First-principles data

Y$_{\mathrm{Ga}}$ in ZnInGaO$_{4}$ (R3m) (direction-averaged, ordered cell, neutral charge state, n$_{def}$ = 1×10^20 cm^-3) was studied in r²SCAN + T-matrix and Boltzmann transport (remark: this method missed its lab check; the real, disordered material conducts heat much less well; probably a little high, from the phonon mesh), where its reduction of the lattice thermal conductivity at 300 K equals 9.9 % and its added thermal resistivity at 300 K equals 4.5 m K/kW.
Interstitial N (N$_{\mathrm{i}}$) diffusion in Ru (P6$_{3}$/mmc) (along the fastest direction [001], p(N$_{2}$) = 1 bar, assuming a dilute solution and no compound formation) was studied in RPBE + harmonic transition-state theory on rescaled r²SCAN geometries and vibrations (remark: the same calculation in r2SCAN missed its lab check on diffusivities), where its log10 of the permeability in atoms/(m s) (100 °C) equals -23.0, its log10 of the permeability in atoms/(m s) (400 °C) equals -4.8 and its log10 of the permeability in atoms/(m s) (800 °C) equals 3.7.
The reaction O-H* + SiH2I2 → O-SiHI2* + H2 on methylated amorphous SiO2 (a model of SiOCH), with 2.8 Si-CH3 and 1.4 OH per nm² (1.45 nm² cell, gas at 10 Pa) was studied in transition-state theory on ωB97M-V//r²SCAN+rVV10 (remark: r2SCAN+rVV10 missed its lab check on sticking probabilities; one patch of a glass that a learned potential made; the slab may have a lower form; with estimated vibrations), where its log10 of the rate constant of the reaction from the adsorbed state in s⁻¹ (250 °C) equals -3.9.
Within DD-PBE0 on HSE06 geometries, N on O's site in HfO2 (Pca21) (charge +2, spin 1/2, on the O site with 3 Hf at a mean 2.10 Å, about C1 symmetry, nucleus: Hf with 6 O at 2.05 to 2.20 Å and 1 N at 2.20 Å, 2.2 Å from the atom with the most spin) (remark: the electron may be partly the host's own; the isotropic part lacks core polarization) is found to have an isotropic ¹⁷⁷Hf hyperfine coupling a of -13.3 MHz and an axial ¹⁷⁷Hf hyperfine coupling b (A∥ = a + 2b) of -0.21 MHz.
Within r²SCAN-D4//ωB97X-D3(BJ), the gas-phase dissociative electron attachment e⁻ + SeMe(NHMe) → Se(NHMe)⁻ + CH3 (remark: not checked against measurements) is found to have a thermochemical threshold energy at 0 K of 0.76 eV.
An S atom (bonded to H and C, and to 2 W of the surface) of intact adsorbed HexSH on bare W(110) (coverage 0.88 per nm²) was studied in PBEsol ΔSCF on r²SCAN+rVV10 geometries (remark: its lab check passed, but had no case like this; at best metastable, as a reacted form is lower), where its core-level S 2p3/2 binding energy (from the Fermi level, calibrated to one measured line) equals 164.08 eV.
the 180° domain wall parallel to (11$\bar{2}$0) in Al$_{0.583}$Mg$_{0.208}$Hf$_{0.208}$N (wurtzite, P6_3mc) (a-plane (armchair) inversion domain boundary, one random occupation of 240 lattice sites) was studied in LDA on r²SCAN+rVV10 geometries (remark: not checked against measurements), where its wall energy equals 228 mJ/m² and its mean barrier for the wall to move one step, held flat equals 153 mJ/m².
A C$_{\mathrm{Si}}$-v$_{\mathrm{Si}}$ pair in Si-I (charge -1, spin 1/2, about Cs symmetry, nucleus: Si with 4 Si at 2.35 to 2.36 Å, 3.81 Å from the atom with the most spin, mean of 2 alike) was studied in DD-PBE0 on HSE06 geometries, where its net spin on the atom (in its Voronoi cell) equals 0.037 electrons.
BH$_{3}$(ads) on B-precovered Mo(110) with an B areal density of 23.2 × 10^14 cm⁻² (surface cell area 1.12 nm²) was studied in rev-vdW-DF2, where its shortest bond from adsorbate B to surface B equals 1.77 Å, its shortest bond from adsorbate H to surface B equals 1.30 Å and its longest B-H bond length within the adsorbate equals 1.40 Å.
Within RPA on r²SCAN's orbitals, an interstitial Li atom in amorphous hydrogenated silicon nitride, a-SiN:H, containing 20 at.% H (q = +1, mean over supercells) (remark: not checked against measurements; the glass is a bond-switching model; from 1 of 4 cells) is found to have a change from r2SCAN in the barrier to migrate 10 Å from its lowest site of 0.01 eV.
IrAl (Pm-3m) was studied in RPBE on rescaled r²SCAN geometries, where its bulk density of states at the Fermi level equals 0.210 states/(eV atom).
Al on Si's site next to a vacancy of C in 4H-SiC (P63mc) (4H polytype, charge -2, spin 1/2, on the hexagonal site of Si and the quasi-cubic site of C, about Cs symmetry, nucleus: C with 3 Si at 1.84 to 1.86 Å and 1 Al at 2.05 Å, 3.57 Å from the atom with the most spin, mean of 2 alike) was studied in DD-PBE0 on HSE06 geometries, where its isotropic ¹³C hyperfine coupling a equals 11.7 MHz, its axial ¹³C hyperfine coupling b (A∥ = a + 2b) equals 1.90 MHz and its net spin on the atom (in its Voronoi cell) equals 0.018 electrons.